First-principles data

## ordered InTe0.75S0.25, 2D form
DFT (PBEsol) results
remark: doubtful
CBM depth below vacuum: 4.3 eV

## ScAlN2 (P4/mmm), (110) surface, 6.5 Å film
HSEsol results
CBM depth below vacuum: 2.1 eV

## Li4NH (I41/a), (001) surface, 7.4 Å film
HSE06@PBE results
CBM depth below vacuum: 1.3 eV

## α-SnO (P4/nmm), sheet, 1 layer
PBE+D3(BJ) results
CBM depth below vacuum: 2.4 eV
experimental value: SnO (P4/nmm): electron affinity = 3.8 eV (printed film about 4 nm thick, UPS)

## BiSb3Se2Te4 (Cm, #8), 2D form, N = 2 layers
PBE+D3(BJ) results
CBM depth below vacuum: 4.4 eV

## MgCO3 (Pnma), (110) surface, 9.4 Å film
DFT (PBE) results
CBM depth below vacuum: 2.7 eV

## (11-20) ordered W0.5Mo0.5N surface (P3m1, #156), 5.8 Å thick layer
DFT (PBEsol) results
CBM depth below vacuum: 4.2 eV

## Mo3Se5Te, 2D form
DFT (PBE) results
remark: doubtful
CBM depth below vacuum: 3.7 eV